Crystal  Symmetry  Case  Functional  Remark  Result
monoclinic CdSn₅Te₆  C2/m  Sb substitutional on Sn (site 1 of 3), 1 of 15 replaced  PBEsol  doubtful  substitution energy 0.60 eV
orthorhombic B₂LaRu₂(010)  Fddd  9.1 Å thick layer  vdW-DF2  -  work function 4.29 eV
monoclinic Al₃As₄In₂P(010)  Cm  8.2 Å thick layer  rev-vdW-DF2  -  calculated band gap 1.23 eV
tetragonal Pd₉TeY₂  P4/mmm  Fe substitutional on Pd (site 2 of 4), 1 of 36 replaced  PBEsol  -  density of states within about 0.4 eV of the Fermi level 0.532 states/eV per atom; spin polarisation near the Fermi level -15.96 %; net spin moment of the cell 3.833 μB; largest spin moment on one atom 3.039 μB
cubic Ba₂MgO₆Se  Fm3̄m  neutral H at an interstitial site, cell size N_atoms = 40  PBEsol  doubtful  net spin moment of the cell 0.481 μB; largest spin moment on one atom 0.072 μB
Mg2Co2Ge  C2/m  Zn substituting for Ge, 1 in 6  LDA  doubtful  net spin moment of the cell 0.000 μB; largest spin moment on one atom 0.000 μB
trigonal Al₂Ge₂O₈Sr  P3̄  Ga substitutional on Ge, x_Ga = 12.5%  GW (G0W0 from r²SCAN)  doubtful  calculated widest gap near the Fermi level 3.456 eV
RbCo2Se2  I4/mmm  -  PBEsol  -  lattice constant a 3.819 Å; lattice constant c 13.58 Å
hexagonal Sb2Te  P-3m1  Nb substituting for Sb (site 3 of 3), 1 in 24  optB88-vdW  doubtful: it includes the strain energy of another functional's geometry  substitution energy 2.16 eV
monoclinic Na₂NiO₄Pd  P2/m  -  AM05  doubtful: it includes the strain energy of another functional's geometry  formation energy -1.00 eV per atom
TiNb14Al  P4/mmm  neutral Ti-on-Nb antisite (site 2 of 5), 32-atom cell  rev-vdW-DF2  -  density of states within about 0.4 eV of the Fermi level 1.230 states/eV per atom
trigonal Al₂Cu₃Hf₂Ni(112̄0)  P3m1  6.2 Å thick layer  HSE06  doubtful: it includes the strain energy of another functional's geometry  surface energy 2.04 J/m²